Simulation summary

Task: estimate the PBEsol result for cubic AuGa2 in Fm-3m.
Answer: lattice constant a 6.100 Å, density 9.843 g/cm³ and mean distance to the nearest neighbour 2.641 Å
Experimentally, it has a = 6.07 Å (fluorite type (C1)).

Q: What does Stillinger-Weber (force field) give for HgCd3S2Se2 in P3m1 (+2% biaxial strain in the (0001) plane)?
A: The energy relative to the unstrained cell is 7.660 meV/atom and the mean in-plane stress, positive in tension is 2.275 GPa.

Task: estimate the PBE result for orthorhombic W2CrO9 in Cmmm.
Answer: density 5.333 g/cm³, mean distance to the nearest neighbour 1.866 Å, lattice constant a 7.435 Å, lattice constant b 12.45 Å, lattice constant c 3.791 Å and mean distance from the Cr site to its 6 nearest neighbours 1.840 Å

Task: estimate the PBEsol result for a sheet of GeSb2Se2Te2 (+0.75% uniaxial strain along the shortest lattice vector).
Answer: mean distance to the nearest neighbour 2.835 Å, height between the outermost atoms 10.70 Å, shortest distance from Se to its first shell of neighbours 2.624 Å, longest distance from Se to its first shell of neighbours 2.787 Å and transverse strain in the plane -0.210 %